Simulation summary

elementary step MoBr2* + * → MoBr* + Br* on Mo(110); harmonic transition-state theory on optB88-vdW//rev-vdW-DF2 (remark: the same calculation in rev-vdW-DF2 missed its lab check on barriers; the barrier may be too low, as DFT didn't follow the whole path); log10 k_f(200 °C) in s⁻¹ 9.4; log10 k_f(300 °C) in s⁻¹ 9.9; log10 k_f(400 °C) in s⁻¹ 10.3; common logarithm of the rate constant of the back reaction in s⁻¹ per site, at 300 °C and unit coverages 9.5
gold (Au) (space group No. 225), freestanding [110]-oriented nanowire, 0.73 nm in diameter,, 7-atom repeat unit; RPBE on rescaled r2SCAN geometries (remark: not checked against measurements); energy ΔE above the bulk crystalline phase (T = 0 K) 0.457 eV/atom; excess energy per unit nominal surface area at 0 K 0.74 J/m2
a-Si2N2O surface with 1.7 NH2 nm⁻², 3.4 OH nm⁻² and 3.4 NH nm⁻², reaction O-H* + HfCl4 → O-HfCl3* + HCl, supercell area 1.18 nm², p_gas = 10 Pa; transition-state theory on ωB97M-V//r2SCAN+rVV10 (remark: r2SCAN+rVV10 missed its lab check on sticking probabilities; its edge-sharing tetrahedra may be unusually reactive; one patch of a glass that a learned potential made; the saddle may be that of another motion; the slab has a lower form); lg of the reactive collision probability at the surface at 250 °C 0.0
W–Ir pair (neutral atoms, isolated), interaction energy as a fraction of the bare internuclear repulsion, lowest state identified; scalar-relativistic r2SCAN (remark: not checked against measurements); screening function Φ(R = 0.45 Å) 0.0412; screening function Φ(R = 0.5 Å) 0.0322; screening function Φ(R = 0.6 Å) 0.0195; screening function Φ(R = 0.7 Å) 0.0124; screening function Φ(R = 0.8 Å) 0.00803; screening function Φ(R = 0.9 Å) 0.00526
SiH3-GeH3 + CH3C(O)OOH reaction in water (Si-Ge bond oxidation, cluster model of SiGe), oxidation in a single elementary step, 1 molar etchant, 3 more waters included explicitly; r2SCAN-D4/SMD//B3LYP-D4 (remark: this method missed its lab check; ωB97M-V's barriers for Ge and SiGe are far above those from measured etch rates); Gibbs energy of activation at 25 °C taken as the largest increase from the reactants or any preceding minimum 73.4 kJ/mol; log10 of the Eyring rate constant per bond (s⁻¹) at 25 °C and 1 M etchant -0.1
Cu (space group Fm-3m), Ru-P pair (Ru on Cu's site and P on Cu's site), 108-site supercell, 4.43 Å apart, on lattice sites 4.37 Å apart, sharing 2 host neighbours; r2SCAN (remark: this method missed its lab check on indium's pairs in Cu and Ag); binding energy of the complex (positive if association is favoured) 0.059 eV
sapphire (aluminum oxide), point defect Fe_{Al}, charge -1, spin 2, about C1 symmetry, nucleus: O with 3 Al at 1.82 to 1.94 Å and 1 Fe at 1.95 Å, 1.95 Å from the atom with the most spin; PBEsol on HSE06 geometries; isotropic hyperfine interaction with the oxygen-17 nucleus -9.14 MHz; oxygen-17 anisotropic hyperfine constant b, defined by A∥ = a + 2b -1.90 MHz; ¹⁷O NQCC 1.91 MHz; N↑ − N↓ in the atom's Voronoi cell 0.099 electrons
C2H6/Ru(0001), clean surface, undissociated, 0.99 molecules/nm²; r2SCAN+rVV10; total Bader charge summed over the adsorbate atoms, net of nuclear charge 0.00 e; work function change upon adsorption -0.55 eV
initially bare monoclinic HfO2(-111), after replacing 6.9 O per nm² by 2 Cl each, 1.31 nm² cell; RPBE//r2SCAN+rVV10 (remark: a rebuilt layer, which a real surface needn't reach); modification-induced vacuum level shift, measured against the potential deep inside the slab 2.04 eV
wz-ZnO, (0001) film, equibiaxial strain +3% (tensile positive); HSE06 on r2SCAN+rVV10 geometries (remark: this method missed its lab check); computed electronic band gap 2.57 eV
TiSi(210) surface reaction Si2H6* → SiH3SiH2* + H* (Si-terminated slab, cell edges b < c < a); optB88-vdW//rev-vdW-DF2 (remark: the same calculation in rev-vdW-DF2 missed its lab check; an adsorbate has partly split; the barrier may be far too high, as the path may not begin at the reactant's lowest pose); forward barrier E_a,fwd, referenced to the adsorbed reactant 0.48 eV
clean AlN(000-1)-2×2 with Al adatoms, reaction H2O(g) → OH* + H* (dissociative adsorption; OH goes to the Al adatom and H to the N rest atom) at an adatom and the nearest rest atom (bare Al and bare N), 1.00 nm² cell; rev-vdW-DF2//r2SCAN+rVV10 (remark: r2SCAN+rVV10 missed its lab check on barriers); transition-state energy relative to the adsorbed state -0.03 eV; transition-state energy relative to the separated reactants -1.34 eV; reverse activation barrier E_a(rev) 2.19 eV; energetic span δE, max(E_j − E_i) with state j after state i 0.00 eV
gas-phase dissociative ionization e⁻ + GeCp(OH) → Ge(OH)⁺ + Cp + 2 e⁻; r2SCAN-D4//ωB97X-D3(BJ) (remark: not checked against measurements); thermodynamic threshold energy at 0 K 9.72 eV
non-crystalline InGaZnO4, Zn atom (bonded to 4 O; 2.48 Å from the defect) at interstitial H (charge -1; as a hydroxyl; nearest metals Zn at 2.5 Å, Ga at 2.6 Å, Ga at 2.6 Å, Zn at 2.7 Å and In at 3.0 Å); r2SCAN (remark: such values missed their lab check; a learned potential made the glass; it may ionize in a larger cell; metals trap two of the electrons, and in HSE06 such forms are almost never as stable as charge +1; includes a lasting rearrangement of the glass); ⁶⁷Zn quadrupolar coupling constant C_Q 19.3 MHz; EFG asymmetry parameter η 0.78
the reaction IrCp(CO)2* → Ir(CO)2* + (Cp)* on Ir(111); harmonic transition-state theory on rev-vdW-DF2 (remark: this method missed its lab check on barriers); log10 k_f(200 °C) in s⁻¹ 9.0; log10 k_f(300 °C) in s⁻¹ 9.7; log10 k_f(400 °C) in s⁻¹ 10.2; common logarithm of the rate constant of the back reaction in s⁻¹ per site, at 300 °C and unit coverages 7.1; log10 of the reaction probability per incident gas molecule at 300 °C 0.0
otherwise H-terminated Si(110), band of the Si-H stretch of SiH bonded to Ge and two Si (one mode per cell) at the reacting site after the step Cl* + H* → HCl(g) (at two bonded surface atoms (Ge-Cl and Ge-H)), 1.3 nm² per periodic cell; PBEsol (remark: the product may have lower forms); harmonic frequency 2061 cm⁻¹
vapor-phase oxidative addition (OA) step Ru(CH2CHCH2)2 + SiH2Cl2 → RuH(CH2CHCH2)2(SiHCl2); ωB97X-D3(BJ); Hirshfeld atomic charge on ruthenium in reactant 1 0.36 e; R_Si–H (reacting bond in reactant 2) 1.47 Å; MBO of the reacting Si–H bond in reactant 2 0.94; charge on the silicon centre in the second reactant by Hirshfeld partitioning 0.35 e
a-Ta2O5 with a surface OH coverage of 4.7 per nm², tricarbonyl(trimethylenemethane)ruthenium adsorbed on a full inhibitor layer of butanethiol (bound by BuSH + OH* → C4H9S* + H2O; 3.1 per nm²), in-plane cell area 1.27 nm²; r2SCAN+rVV10 (remark: one patch of a glass that a learned potential made; the slab has a lower form); shortest distance from the molecule's O to an inhibitor's H 2.51 Å; height of the precursor's Ru relative to the undisturbed layer's topmost non-H atom 0.6 Å; net QTAIM (Bader) charge of the adsorbed species -0.02 e
polar o-ZrO2 co-doped on the cation sublattice with Ba (3.12%) and Ta (6.25%), stress-free, Zr29Ta2BaO64 SQS supercell, one configuration; HSE06 (remark: not checked against measurements); orientationally averaged ε_∞ 4.70
the gas-phase dissociative electron attachment e⁻ + CuCp(py) → Cu(py)⁻ (as loosely held pieces) + Cp, py: pyridine; B2GP-PLYP-D3(BJ)//ωB97X-D3(BJ) (remark: not checked against measurements); thermodynamic threshold energy at 0 K 2.65 eV
amorphous indium-zinc oxide (1:3 In:Zn), In atom (with a share of the trapped electrons; neighbours O at 2.12, 2.14, 2.27 and 2.38 Å; nearest metal Zn at 2.61 Å; 5.52 Å from the defect) at interstitial H (charge -1; as a hydroxyl; nearest metals In at 2.3 Å, Zn at 2.4 Å, Zn at 2.6 Å, In at 2.7 Å and Zn at 2.7 Å); r2SCAN (remark: a learned potential made the glass; it may ionize in a larger cell; metals trap two of the electrons, and in HSE06 such forms are almost never as stable as charge +1); defect-induced increase in the s-electron population of the atom's sphere 0.16
gas-phase ion-pair dissociation e⁻ + SnH2(PH3) → SnH(PH3)⁺ + H⁻ + e⁻; CCSD(T)//ωB97X-D3(BJ) (remark: not checked against measurements); thermodynamic threshold energy at 0 K 8.37 eV
layered hexagonal (held flat) AlN with B on 4.17% of the cation sites, stress-free, one quasi-random Al46B2N48 cell; r2SCAN+rVV10; volume per cation 19.17 Å^3; unit-cell c/a ratio 1.292
ionization equilibrium [VO(O2)2(H2O)]⁻ ⇌ H⁺ + [VO(O2)2(OH)]²⁻ in water, ligand, in any protonation state: peroxide; LC-ωPBE-D3(BJ)/SMD//B3LYP-D4 with no outer waters and a literature proton hydration energy (remark: the same calculation in ωB97M-V/SMD missed its lab check; the method's mean absolute error on like measurements is 4.1 log units); negative base-10 logarithm of the acid dissociation constant at 25 °C 10.5
elementary step CH3O* + * → CH3* + O* on CoSi2(111) with Si termination; optB88-vdW//rev-vdW-DF2 (remark: not checked against measurements); surface reaction energy ΔE, each adsorbate in its own cell -0.34 eV
gas-phase dissociation AlH2(hmds) → AlH2 + hmds, hmds: bis(trimethylsilyl)amido; ωB97M-V//ωB97X-D3(BJ) (remark: not checked against measurements); energy required to break the bond at T = 0 K 4.85 eV
O migration toward the Al/Ir-terminated (110) face of IrAl from just beneath it, surface coverage of 5.9 O atoms per nm², 3 per supercell, most weakly adsorbed atom going from its most favorable site no deeper than 2.15 Å to its most favorable surface site, the rest left on the surface; rev-vdW-DF2 (remark: not checked against measurements; metastable, as a structure with another adatom moved lies lower; only for the fall into a nearer minimum, so the whole way out may be far slower; rough, as the saddle is mainly a motion of other atoms; the saddle leads to a state with another adatom moved); pre-exponential factor at 300 °C 6.3e+12 s⁻¹
interstitial N2 molecule in a-InGaZnO of composition In:Ga:Zn = 2:1:2, site beside a cavity, molecular N2 when q = 0, no metal–N bond at either end, n-type limit with E_F at the CBM, vs. N2 gas; r2SCAN (remark: a learned potential made the glass; not checked against measurements; without dispersion; one site in one model); formation energy in charge state 0 0.11 eV
defect complex of an oxygen vacancy and an added hydrogen atom near the a-SiO2/a-InGaZnO4 heterointerface (model 2), distance from interface 1 into the amorphous SiO2: 1.7 Å; HSE06 (remark: one site in one model; includes a wider rearrangement of the stack; the passivant doesn't stay bonded at the defect; an unsure charge correction; not checked against measurements); DFT reaction energy of passivation against H2 molecules, E_F at mid-gap in amorphous InGaZnO4 (negative values exothermic) -2.44 eV
gas-phase elimination of an atomic iodine anion from MoOI2⁻ to leave MoOI; ωB97M-V//ωB97X-D3(BJ) (remark: not checked against measurements); dissociation energy at 0 K 2.59 eV
glassy Hf2Si2O5N2, reaction Si-O + H2O → Si-OH + H-O of one molecule with one Si-O bond, one 1.62 Å bond screened for low saddle-point and product energies, nearest neighbours 3 O plus 1 N for the attacked Si and 2 Si for the leaving O, whose bond angle is 132°; r2SCAN on r2SCAN+rVV10 geometries (remark: the same calculation in r2SCAN+rVV10 missed its lab check on reaction energies; a learned potential made the glass; other bonds change too; the search is unsure in glasses with a metal; includes a lasting rearrangement of the glass); reaction energy relative to the gas-phase molecule and the pristine glass (negative = exothermic) -0.87 eV
clean InN(11-20), reaction Zn (adatom) + In (top layer) → Zn (top layer) + In (adatom) (incorporation of an adatom), 1.40 nm² cell; r2SCAN+rVV10; Bader charge of the Zn atom (as an adatom) 0.34 e; Bader charge of the Zn atom (in the top layer) 1.01 e